| Crystal | Case | Theory | Result |
|---|---|---|---|
| gas-phase ligand exchange Ru(MeCp)2 + AlH3 → RuH(MeCp) + AlH2(MeCp) | - | ωB97X-D3(BJ) | molar entropy of the transition structure for elementary step 1 of 2 on the singlet PES relative to the separated reactants (298 K, 1 bar) -147.4 J/(mol K); zero-point part of the activation enthalpy with respect to the separated reactants in step 1 of the 2-step singlet mechanism 5.2 kJ mol⁻¹ |
| gas-phase oxidative addition Rh(EtCp) + H2 → RhH2(EtCp) | - | ωB97X-D3(BJ) | transition-state entropy at 298 K and 1 bar (relative to the separated reactants, triplet path, step 2 of 2) -113.1 J/(mol K); zero-point contribution to the transition-state enthalpy (relative to the separated reactants, triplet path, step 2 of 2) 7.4 kJ/mol |
| gas-phase reaction SiCl3(CH2CH2CH3) + Si(NH2)(OSiH3)3 → SiCl2(NH2)(CH2CH2CH3) + SiCl(OSiH3)3 | second reactant: a molecular model of an amino group on oxide; surface modeled: silicon oxynitride | ωB97X-D3(BJ) | molar entropy of the transition structure for elementary step 2 of 2 on the singlet PES relative to the separated reactants (298 K, 1 bar) -246.2 J/(mol K); zero-point part of the activation enthalpy with respect to the separated reactants in step 2 of the 2-step singlet mechanism 13.0 kJ mol⁻¹ |
| homogeneous gas reaction in which Co(CO)3 oxidatively adds H2 to afford CoH2(CO)3 | - | ωB97X-D3(BJ) | transition-state entropy at 298 K and 1 bar (relative to the separated reactants, doublet path, step 2 of 2) -113.4 J/(mol K); zero-point contribution to the transition-state enthalpy (relative to the separated reactants, doublet path, step 2 of 2) 8.7 kJ/mol |